Simulation summary

The S-vacancy pair (S<sub>N</sub>–V<sub>N</sub>) in hexagonal GaN (total magnetization (μB): 1 for q = +1, 0 for q = 0) was studied in DFT-HSE06 (remark: such barriers missed their lab check, and real ones can be far lower), where its electron capture barrier E<sub>b</sub> (classical, CCD, initial charge state q = +1) equals 0.00 eV, its E<sub>b</sub> (Marcus), electron capture, q = +1 equals 0.00 eV, its E<sub>b</sub>,p (classical, CC diagram, q = 0 before capture) equals 1.61 eV and its Marcus barrier for hole capture in charge state 0 equals 1.15 eV.
An Al-on-C substitution (Al<sub>C</sub>) in 4H-SiC (h configuration on the C sublattice, M(q = +1) = 2 μ_B, M(q = 0) = 1 μ_B) was studied in DD-r2SCAN (remark: the same atoms are lower as another defect; the spin is unsure; from an extrapolated curve; such barriers missed their lab check, and real ones can be far lower), where its electron capture barrier E<sub>b</sub> (classical, CCD, initial charge state q = +1) equals 1.64 eV and its E<sub>b</sub>,p (classical, CC diagram, q = 0 before capture) equals 0.87 eV.
The Y-H pair (Y<sub>Hf</sub>–H<sub>i</sub>) in monoclinic HfO<sub>2</sub> [#14] (total magnetization (μB): 0 for q = 0, 1 for q = -1) was studied in DFT-HSE06 (remark: one charge is never the lowest (negative U); from an extrapolated curve; such barriers missed their lab check, and real ones can be far lower), where its electron capture barrier E<sub>b</sub> (classical, CCD, initial charge state q = 0) equals 0.15 eV and its E<sub>b</sub> (Marcus), electron capture, q = 0 equals 0.17 eV.
The Sn-vacancy pair (Sn<sub>In</sub>–V<sub>O</sub>) in bixbyite In<sub>2</sub>O<sub>3</sub> [#206] (6-fold O-coordinated In site, mean distance 2.19 Å, total magnetic moment 1 μB for q = +2 and 0 μB for q = +1) was studied in DFT-r2SCAN (remark: one charge is never the lowest (negative U); the pair isn't bound at some charges; from an extrapolated curve; such barriers missed their lab check, and real ones can be far lower), where its electron capture barrier E<sub>b</sub> (classical, CCD, initial charge state q = +2) equals 0.01 eV and its E<sub>b</sub> (Marcus), electron capture, q = +2 equals 0.02 eV.